{"compound": "Ag₂InGaSe₂Te₂", "space_group": "C2", "method": "LDA", "remark": "doubtful: it includes the strain energy of another functional's geometry", "formation energy from the elements [eV/atom]": -0.3}
{"compound": "K2CdPbO4", "space_group": "P2/m", "method": "r²SCAN", "formation energy from the elements [eV/atom]": -1.4}
{"compound": "CsSnO6I", "space_group": "P312", "method": "PBEsol+D3", "formation energy from the elements [eV/atom]": -1.1}
{"compound": "ZnLaPt₂Al₂", "space_group": "P-3m1", "method": "mBEEF", "formation energy from the elements [eV/atom]": -1.0}
{"compound": "TaMoRuPt", "space_group": "Ama2", "method": "r²SCAN", "formation energy from the elements [eV/atom]": -0.2}
{"compound": "3R-CuCNS", "method": "PET-MAD-S 1.6 (machine-learned potential)", "formation energy from the elements [eV/atom]": 0.1}
{"compound": "Nb2Al3", "space_group": "P4/m", "method": "PET-MAD-S 1.6 (machine-learned potential)", "formation energy from the elements [eV/atom]": -0.4}
{"compound": "Nb4RuAlC2", "space_group": "P-6m2", "method": "r²SCAN", "formation energy from the elements [eV/atom]": -0.5}
{"compound": "Hf2SiC", "space_group": "P63/mmc", "method": "r²SCAN", "formation energy from the elements [eV/atom]": -0.9}
{"compound": "Sr₄ZnIn", "space_group": "P4/mmm", "method": "r2SCAN+SOC", "formation energy from the elements [eV/atom]": -0.3}
{"compound": "Ir₂ZnAl", "space_group": "P4/mmm", "method": "HSE06", "formation energy from the elements [eV/atom]": -0.8}
{"compound": "YTaGa", "space_group": "P4/nmm", "method": "r²SCAN", "formation energy from the elements [eV/atom]": -0.4}
{"compound": "Rb₂TeBrCl₅", "space_group": "Cm", "method": "r²SCAN", "formation energy from the elements [eV/atom]": -1.5}
{"compound": "FeGeF₆", "space_group": "R-3", "method": "r2SCAN+rVV10", "formation energy from the elements [eV/atom]": -2.6}
{"compound": "Cs₃Ta₂BiO₉", "space_group": "P-3m1", "method": "SCAN+rVV10", "formation energy from the elements [eV/atom]": -2.2}
{"compound": "NaLiTe", "space_group": "Pnma", "method": "PET-OMat-S (machine-learned potential)", "formation energy from the elements [eV/atom]": -1.0}
{"compound": "CuInBi", "space_group": "P63mc", "method": "r²SCAN", "formation energy from the elements [eV/atom]": 0.1}
{"compound": "Sc₆YInO₁₂", "space_group": "R-3", "method": "MACE-MPA-0 (machine-learned potential)", "formation energy from the elements [eV/atom]": -3.4}
{"compound": "Hg₅MgS₄Te₂", "space_group": "P3m1", "method": "MS0", "formation energy from the elements [eV/atom]": -0.4}
{"compound": "Hf₃S₅Te", "space_group": "R3", "method": "PET-OMat-S+D3(BJ) (machine-learned potential)", "formation energy from the elements [eV/atom]": -1.5}
{"compound": "RbNaZnS₂", "space_group": "C2/c", "method": "SevenNet-0 (machine-learned potential)", "formation energy from the elements [eV/atom]": -1.0}
{"compound": "Pd3NiSi2", "space_group": "P-4m2", "method": "r2SCAN+rVV10", "formation energy from the elements [eV/atom]": -0.5}
{"compound": "AsCl₂Br", "space_group": "P1", "method": "r2SCAN+D3(BJ)", "formation energy from the elements [eV/atom]": -0.8}
{"compound": "SrCaCl₄", "space_group": "P4/nmm", "system": "superlattice period 2 + 2", "method": "PET-MAD-S 1.6 (machine-learned potential)", "formation energy from the elements [eV/atom]": -2.8}